SevenNet-l3i5+D3(BJ) (machine-learned potential) run on Na2CdGeO4 in I-4, neutral Ge-on-Na antisite (site 1 of 2), 40-atom cell, from the pure elements finished: energy of formation = 2.49 eV
BEEF-vdW run on Zr2PbC MAX phase, neutral C vacancy defect (VC), cell size N_atoms = 32 finished: density of states within about 0.4 eV of the Fermi energy = 0.516 states/eV per atom
r²SCAN+D3(BJ) run on KGeCl3 in P2_1/m, In at the Ge position (InGe), substitution level 1/6 (remark: doubtful: it includes the strain energy of another functional's geometry) finished: energy of substitution = -0.04 eV
optB88-vdW run on ZnP2O4H4 in Pmma, neutral native P interstitial (P_i), 44-atom supercell, referenced to the pure elements (remark: doubtful: it includes the strain energy of another functional's geometry) finished: energy of formation = 1.28 eV
r2SCAN run on Ba3Ga2Si4 in C2/m, Cu at the Ga position (CuGa), substitution level 1/6 finished: cell length a = 12.55 Å, b lattice parameter = 4.204 Å, lattice constant c = 8.864 Å, mean dopant-site bond length (CN = 3) = 2.334 Å, relative change in volume per atom = -0.326 %
HSE06 run on AlSnO3 in P-31m, Zn substituting for Al, 1 in 6 (remark: doubtful: it includes the strain energy of another functional's geometry) finished: energy of substitution = 7.29 eV
r²SCAN+SOC run on LaNiBi in P6_3/mmc, Pb at the Bi position (PbBi), substitution level 1/12 (remark: doubtful: it includes the strain energy of another functional's geometry) finished: energy of substitution = 0.53 eV
PBEsol run on LiAs in P2_1/c, (010)-oriented surface, film 10.5 angstroms in thickness finished: work function Φ = 4.26 eV
HSE06 run on MgCd2Zn3S6 in P3m1, Cl at the S position (ClS) (site 3 of 6), substitution level 1/24 finished: theoretical largest spacing between adjacent energy levels near the Fermi level = 2.363 eV, theoretical energy separation between the highest filled and lowest empty states = 0.000 eV
r2SCAN run on Ca2SeTe in P4/mmm, As substituting for Se, 25% As (remark: doubtful: differences from other cells or methods may come from unequal k-meshes, smearings or other settings) finished: highest spin moment of any atom = 0.523 μ_B
MS-B86bl run on MnAlSi in P4/nmm, (001)-oriented surface, film 11.4 angstroms in thickness finished: work function Φ = 4.69 eV
SevenNet-l3i5 (machine-learned potential) run on MgTiAu4 in P4/mmm, (110) surface, 4.8 Å film finished: surface energy σ = 0.68 J/m²
r2SCAN run on Au2Ag3 in I4/mmm, Ni at the Ag position (NiAg) (next to 4 Ag and 8 Au), substitution level 1/15 finished: density of states within about 0.4 eV of the Fermi energy = 0.315 states/eV per atom
evGW@r²SCAN run on ordered Sn1.5Ge0.5SiN4 in R3m finished: theoretical largest spacing between adjacent energy levels near the Fermi level = 2.525 eV, theoretical energy separation between the highest filled and lowest empty states = 2.525 eV
SevenNet-l3i5 (machine-learned potential) run on Sc6Fe3Zn3B2C in C2/m finished: E_form = -0.33 eV atom⁻¹
PBEsol run on LaRhPdSbAs in P4/nmm, (100)-oriented surface, film 17.9 angstroms in thickness finished: surface energy σ = 1.17 J/m²